formula, symmetry, system, method, remark, result
Ca-Ir-Ag compound Ca2Ir2Ag, "Immm, #71", -, r2SCAN+SOC, -, volume per atom 21 A^3/atom
trigonal BaSi2, P-3m1, +1.5% biaxial strain in the (10-10) plane, HSEsol, -, DOS near E_F (about ±0.2 eV) 0.211 states/eV per atom; average band velocity magnitude at E_F 6.073 10⁵ m/s; strain energy E_s 3.968 meV atom⁻¹; mean in-plane normal stress in the tension-positive convention 1.669 GPa
chalcopyrite zinc germanium nitride, -, -, DFT-r2SCAN, -, crystallographic density D_x 6.065 g cm⁻³; avg. NN distance r_NN 1.908 Å; a 4.557 Å; c-axis length 8.755 Å; mean bond length between the N site and its 4 nearest neighbours 1.951 Å
LaRh2Si2N, "I4/mmm, #139", (100) in-plane biaxial strain of +1.5%, DFT-HSE06, -, lowest zone-centre optic mode frequency (negative when imaginary) 103.6 cm-1
Mg3Mn3Se4Te2, "P3m1, #156", "+3% equibiaxial strain in (0001), other strain components zero", CHGNet 0.3.0+D3(BJ) (machine-learned potential), not the ground state; without LO-TO splitting, highest phonon wavenumber at q = 0 (without LO–TO splitting) 240 cm-1
Y-Cu-Zn compound YCu4Zn2, "I4/mmm, #139", (001) in-plane biaxial strain of +0.75%, DFT-r2SCAN, without LO-TO splitting, highest phonon wavenumber at q = 0 (without LO–TO splitting) 270 cm-1
TiFe4S4 (titanium iron sulfide), "I4/m, #87", -, DFT (LDA), -, magnetic moment per atom 1.2 μ_B/atom
MoTeS4, "P2/m, #10", (100) in-plane biaxial strain of +1%, rVV10, doubtful: it relaxed to a cell whose proportions differ from the given one's by over 8%, magnetic moment per atom 0.1 μ_B/atom
Rh-Cu compound Rh4Cu, "I4/m, #87", -, DFT-PBEsol, -, volume per atom 13 A^3/atom
Hf-Pd compound Hf5Pd, "P4/mmm, #123", -, PBEsol+DMFT, -, largest screened d-shell local moment in the paramagnetic phase 0.021 μ_B; largest instantaneous d-electron local moment 0.795 μ_B; quasiparticle mass enhancement 1.001
ZrNb5C6 (zirconium niobium carbide), "P4/mmm, #123", -, HSE12, -, DOS near E_F (about ±0.4 eV) 0.271 states/eV per atom
ordered Zn0.25Cd0.75Te, "Amm2, #38", -, DFT-PBEsol, -, highest Γ-point phonon frequency of the simulation cell 172.6 cm-1; ΔH_mix relative to ZnTe (P42/mnm) and CdTe (P42/mnm) 9.620 meV atom⁻¹